DFT results

At the ωB97M(2)//PBE0-D3(BJ) level, the gas-phase reaction Sr(C5Me5)2 + H2O → Sr(C5Me5)(OH) + C5Me5H (remark: not checked against measurements) shows a reaction enthalpy at 298 K of 42.4 kJ/mol.

According to r2SCAN-D4//PBE0-D3(BJ), the gas-phase reaction Ta(NMe2)5 + HF → TaF(NMe2)4 + HNMe2 (remark: not checked against measurements) has a reaction enthalpy at 298 K of -116.7 kJ/mol.

At the CCSD(T)//ωB97X-D3(BJ) level, the gas-phase ligand-exchange reaction MoO₂I₂ + AlH(CH₃)₂ → MoH(O)₂I + Al(CH₃)₂I (remark: not checked against measurements) shows a reaction enthalpy at 298 K of -22.5 kJ/mol.

At the PW6B95-D3(BJ)//ωB97X-D3(BJ) level, the gas-phase protolysis SiCl4 + N2H4 → SiCl3NHNH2 + HCl shows a reaction enthalpy at 298 K of 13.0 kJ/mol.

According to ωB97M-V//ωB97X-D3(BJ), the gas-phase reaction Hf(CH3)2Cp2 + SiF(OSiH3)3 → Hf(CH3)Cp2F + Si(CH3)(OSiH3)3 (second reactant: a molecular model of a fluoride; surface modeled: silica) (remark: not checked against measurements) has a reaction enthalpy at 298 K of -72.8 kJ/mol, a Gibbs energy of reaction at 100 °C and 1 bar of -73.0 kJ/mol, a Gibbs energy of reaction at 200 °C and 1 bar of -73.2 kJ/mol, a Gibbs energy of reaction at 300 °C and 1 bar of -73.4 kJ/mol and a Gibbs energy of reaction at 400 °C and 1 bar of -73.6 kJ/mol.

According to r2SCAN+rVV10//PBE0-D3(BJ), the gas-phase reaction Zn(iPr-amd)(C2H5) → ZnH(iPr-amd) + C2H4 (iPr-amd: N,N'-diisopropylacetamidinate) (remark: not checked against measurements) has a reaction enthalpy at 298 K of 105.6 kJ/mol.

According to ωB97M(2)//PBE0-D3(BJ), the gas-phase reaction Al(dmap)Cl2 → Al(dmap)Cl + Cl (dmap: 1-dimethylamino-2-propoxide) (remark: not checked against measurements) has a reaction enthalpy at 298 K of 525.5 kJ/mol.

At the ωB97M(2)//PBE0-D3(BJ) level, the gas-phase reaction Ga(NEt2)3 + HF → GaF(NEt2)2 + HNEt2 (remark: not checked against measurements) shows a reaction enthalpy at 298 K of -63.6 kJ/mol.

At the ωB97M-V//ωB97X-D3(BJ) level, the gas-phase ligand exchange Pt(acac)2 + Al(CH3)3 → Pt(acac)(CH3) + Al(acac)(CH3)2 (acac: acetylacetonate) (remark: not checked against measurements) shows a reaction enthalpy at 298 K of -52.9 kJ/mol, a Gibbs energy of reaction at 100 °C and 1 bar of -64.5 kJ/mol, a Gibbs energy of reaction at 200 °C and 1 bar of -68.2 kJ/mol, a Gibbs energy of reaction at 300 °C and 1 bar of -72.1 kJ/mol and a Gibbs energy of reaction at 400 °C and 1 bar of -76.0 kJ/mol.

At the ωB97M(2)//PBE0-D3(BJ) level, the gas-phase reaction Hdmap → CH3N(CH2)CH3 + CH3CHOH (Hdmap: 1-dimethylamino-2-propanol) (remark: not checked against measurements) shows a reaction enthalpy at 298 K of 338.2 kJ/mol.

At the r2SCAN-D4//ωB97X-D3(BJ) level, the gas-phase reaction Mo(CO)5 + Si(NH2)4 → MoH(NHSi(NH2)3)(CO)5 (second reactant: a molecular model of an amino group; surface modeled: silicon nitride) (remark: not checked against measurements; the pair has a much lower bound form, so the molecule may stay on the site instead; the product's new H bridges the metal and a ligand's carbon) shows a reaction enthalpy at 298 K of 58.2 kJ/mol.

According to ωB97M-V//PBE0-D3(BJ), the gas-phase reaction SnMe3(NHiPr) → SnMe3(NH2) + propene (remark: not checked against measurements) has a reaction enthalpy at 298 K of 65.1 kJ/mol, a Gibbs energy of reaction at 298 K and 1 bar of 10 kJ/mol, a Gibbs energy of reaction at 500 K and 1 bar of -29 kJ/mol and a Gibbs energy of reaction at 700 K and 1 bar of -69 kJ/mol.